Simulation summary

| crystal | space group | theory | calculated spin-orbit-corrected G0W0 minimum direct gap [eV] | calculated difference between the direct and fundamental band gaps (G0W0+SOC) [eV] |
|---|---|---|---|---|
| NaBiF4 | P4/mmm | G0W0 from r2SCAN (with r2SCAN's spin-orbit coupling added) | 7.51 | 1.40 |
| CdZn4S5 | P3m1, No. 156 | G0W0 from r2SCAN (with r2SCAN's spin-orbit coupling added) | 2.83 | 0.00 |